Computed values

formula  space group  case  method  remark  E<sub>surf</sub> [J m⁻²]
SrAg<sub>2</sub>Hg(001) surface  Cmcm  11.3 Å thick  DFT (r2SCAN)  doubtful: it includes the strain energy of another functional's geometry  0.76
Sc<sub>2</sub>TiSiO<sub>7</sub>(010) surface  Cm  13.1 Å thick  MACE-MPA-0 (machine-learned potential)  -  1.29
ZrPtSi(010) surface  Pnma  7.8 Å thick  SCAN  doubtful: it includes the strain energy of another functional's geometry  2.50
Na2Mg2SbAs  Pmma  (110) surface, 4.5 Å film  DFT (PBEsol)  -  0.51
L12 Fe<sub>3</sub>Pt(111) surface  -  8.5 Å thick  PW91  doubtful: it includes the strain energy of another functional's geometry  2.06
InAlSb<sub>2</sub>(11-20) surface  P3m1  6.7 Å thick  SevenNet-l3i5 (machine-learned potential)  -  0.34
Ge<sub>2</sub>BiSbTe<sub>5</sub>(010) surface  Cm  6.2 Å thick  DFT (PBEsol)  doubtful: it includes the strain energy of another functional's geometry  0.21
MgSn<sub>2</sub>O<sub>5</sub>(001) surface  Cmcm  15.3 Å thick  DFT (PBEsol)  -  1.77
TaCu(11-20) surface  R-3m  5.6 Å thick  WC  doubtful: it includes the strain energy of another functional's geometry  2.34
Hf<sub>2</sub>ZrCN<sub>2</sub>(010) surface  Imm2  9.1 Å thick  DFT (PBE)  doubtful: it includes the strain energy of another functional's geometry  1.51
InGaAlP<sub>3</sub>(11-20) surface  P3m1  7.9 Å thick  WC  doubtful: it includes the strain energy of another functional's geometry  0.81
karelianite (V<sub>2</sub>O<sub>3</sub>)  -  (0001) surface, 9.5 Å thick  PBEsol+U  doubtful: it includes the strain energy of another functional's geometry  2.06